DFT results

GaAs (gallium(III) arsenide), C_As-Ga_As complex, charge 0, spin 1/2, about Cs symmetry
functional: DD-PBE0 on HSE06 geometries
remark: probably depends on the cell's size
spin population summed over all As atoms: 0.44 electrons
spin population summed over all C atoms: 0.00 electrons
spin population summed over all Ga atoms: 0.56 electrons

wurtzite GaN (P63mc), As on N's site next to Fe on Ga's site, charge +2, spin 5/2, about Cs symmetry
functional: DD-PBE0 on HSE06 geometries
remark: a state with opposed spins is lower; not HSE06's ground state
spin population summed over all As atoms: 0.18 electrons
spin population summed over all Fe atoms: 3.55 electrons
spin population summed over all Ga atoms: 0.17 electrons
spin population summed over all N atoms: 1.10 electrons